Task: estimate the r²SCAN+rVV10 result for CsRbHBr3 (Cmcm).
Answer: energy separation between the two highest valence bands 0.01 eV

Q: What does r2SCAN meta-GGA give for Ac₂IF₅ (Immm)?
A: The energy separation between the two highest valence bands is 0.17 eV.

Task: estimate the r²SCAN+rVV10 result for K₄GeBr₆ (P4/mnc).
Answer: energy separation between the two highest valence bands 0.00 eV

Q: What does r²SCAN+rVV10 give for Ba₃WP₄ (Pbca)?
A: The energy separation between the two highest valence bands is 0.00 eV.

Task: estimate the r2SCAN meta-GGA result for BaGeN₂ (I4̄2d).
Answer: energy separation between the two highest valence bands 0.00 eV

Task: estimate the r2SCAN meta-GGA result for SrSiN₂ (P2₁/c).
Answer: energy separation between the two highest valence bands 0.13 eV

Task: estimate the r2SCAN meta-GGA result for Cu₂MgTiS₄ (I4̄2m).
Answer: energy separation between the two highest valence bands 0.00 eV

Task: estimate the r²SCAN+rVV10 result for Ba₂GeSb₄S₁₀ (P4₂/mbc).
Answer: energy separation between the two highest valence bands 0.20 eV

Task: estimate the r²SCAN+rVV10 result for Zn₂AsI (I4̄2d).
Answer: energy separation between the two highest valence bands 0.00 eV

Q: What does r2SCAN meta-GGA give for maleevite (BaSi₂B₂O₈)?
A: The energy separation between the two highest valence bands is 0.00 eV.

Q: What does r²SCAN+rVV10 give for C₁₃H₆S₁₂ (P1̄)?
A: The energy separation between the two highest valence bands is 0.57 eV.

Q: What does r2SCAN meta-GGA give for BiTaO₄ (Pnc2)?
A: The energy separation between the two highest valence bands is 0.09 eV.

Q: What does r²SCAN+rVV10 give for Pd2SBr2 (I41/amd)?
A: The energy separation between the two highest valence bands is 0.00 eV.

Q: What does r2SCAN meta-GGA give for Li₄Sn₃Se₈ (R3̄m)?
A: The energy separation between the two highest valence bands is 0.00 eV.

Q: What does r2SCAN meta-GGA give for TlAl(CO₃)₂ (R3̄)?
A: The energy separation between the two highest valence bands is 0.23 eV.

Q: What does r²SCAN+rVV10 give for AgInGeTe₄ (I4̄)?
A: The energy separation between the two highest valence bands is 0.00 eV.